DFT results

crystal, symmetry, case, theory, result
Hf2VMo2, R-3m, +2.4% uniaxial strain along [11-20], PBEsol, lowest optical phonon at the zone centre (negative if imaginary) 122.8 cm⁻¹
NiPdZrGe, F-43m, -, HSEsol, lowest optical phonon at the zone centre (negative if imaginary) 77.78 cm⁻¹
InCo2Mg, Fm-3m, -, SevenNet-l3i5 (machine-learned potential), lowest optical phonon at the zone centre (negative if imaginary) 124.8 cm⁻¹
gamma-tungsten trioxide, -, +3% uniaxial strain along [010], PET-MAD-S 1.6 (machine-learned potential), lowest optical phonon at the zone centre (negative if imaginary) -40.69 cm⁻¹
PbGe5, Imm2, -, HSE06, lowest optical phonon at the zone centre (negative if imaginary) 49.50 cm⁻¹
PdNi2Ga, P4/mmm, on the lattice of PdNi2Al, PBEsol, lowest optical phonon at the zone centre (negative if imaginary) 126.2 cm⁻¹
YFrO2, P63/mmc, -, r2SCAN, lowest optical phonon at the zone centre (negative if imaginary) 33.54 cm⁻¹; mean electronic relative permittivity 4.029; long-wavelength refractive index (mean over directions) 2.007; birefringence (extraordinary less ordinary index) -0.063
CuCsS, Cmcm, -, AM05, lowest optical phonon at the zone centre (negative if imaginary) 37.54 cm⁻¹
ZnCd4SeTe4, R3m, -, Stillinger-Weber (force field), lowest optical phonon at the zone centre (negative if imaginary) 30.35 cm⁻¹
GaTiB, P-6m2, "+1% biaxial strain in the (0001) plane, other dimensions held", HSE06, lowest optical phonon at the zone centre (negative if imaginary) 21.80 cm⁻¹
Al3AsSb2, I-4m2, -, PET-OMat-S+D3(BJ) (machine-learned potential), lowest optical phonon at the zone centre (negative if imaginary) 59.90 cm⁻¹; mean lattice thermal conductivity at 300 K 28.48 W/(m K); lattice thermal conductivity across the c axis at 300 K 31.37 W/(m K); mean lattice thermal conductivity at 300 K with a single isotope of each element 28.93 W/(m K)
ZnNiPtTi, I-4m2, -, PBEsol, lowest optical phonon at the zone centre (negative if imaginary) 142.3 cm⁻¹
Li2SiSe3, Imm2, -, SevenNet-l3i5 (machine-learned potential), lowest optical phonon at the zone centre (negative if imaginary) 53.20 cm⁻¹
GaBaCsCl6, P312, -, PBEsol, lowest optical phonon at the zone centre (negative if imaginary) -26.29 cm⁻¹; mean electronic relative permittivity 2.596; long-wavelength refractive index (mean over directions) 1.611; birefringence (extraordinary less ordinary index) -0.082
PdLaAs, I41md, -, HSE06, lowest optical phonon at the zone centre (negative if imaginary) 43.57 cm⁻¹
Y2O2BrI, P4mm, +2.25% shear strain between [110] and [001], r²SCAN+D3(BJ), lowest optical phonon at the zone centre (negative if imaginary) 63.21 cm⁻¹
cubic BaFeO3, Pm-3m, -, PET-OMat-S (machine-learned potential), lowest optical phonon at the zone centre (negative if imaginary) 166.6 cm⁻¹
TiNi2Ga, P4/mmm, -, PET-OMat-S (machine-learned potential), lowest optical phonon at the zone centre (negative if imaginary) 133.9 cm⁻¹
Al6AsPS4, C2/m, on the lattice of Sc6AsPS4, PET-MAD-S 1.6 (machine-learned potential), lowest optical phonon at the zone centre (negative if imaginary) -28.17 cm⁻¹
Mg2SrCs2S4, C2/m, +1.6% biaxial strain in the (001) plane, PBEsol, lowest optical phonon at the zone centre (negative if imaginary) 37.12 cm⁻¹
HfTiC2, R-3m, on the lattice of TiVC2, PBEsol, lowest optical phonon at the zone centre (negative if imaginary) 284.7 cm⁻¹; resistivity from phonons at 300 K (in the basal plane) 7.042 μΩ cm; resistivity from phonons at 300 K (along c) 6.399 μΩ cm; electron-phonon coupling constant λ 0.144; electrons' mean free path at 300 K 38.61 nm
Ti2WC2Si, P63/mmc, -, PET-OMat-S (machine-learned potential), lowest optical phonon at the zone centre (negative if imaginary) 59.01 cm⁻¹
GaIn4P5, I-4, -1.5% uniaxial strain along [100], HSE06, lowest optical phonon at the zone centre (negative if imaginary) 81.69 cm⁻¹
MoRu2TiN4, P3m1, -, PBEsol, lowest optical phonon at the zone centre (negative if imaginary) -144.8 cm⁻¹